DFT results

Task: estimate the SevenNet-0 (machine-learned potential) result for orthorhombic PbGe3Sn2S2Se4 (space group No. 38) (remark: doubtful: the cell and its end members may not have kept one structure).
Answer: formation energy referenced to the I4mm phases of Pb2SnSSe2 and Ge2SnSSe2 -7.498 meV atom⁻¹

Q: What does hybrid DFT (HSE06) give for orthorhombic Pb3GeSn2S2Se4 (space group No. 38) (remark: doubtful: it includes the strain energy of another functional's geometry)?
A: The formation energy referenced to the I4mm phases of Pb2SnSSe2 and Ge2SnSSe2 is -3.510 meV atom⁻¹.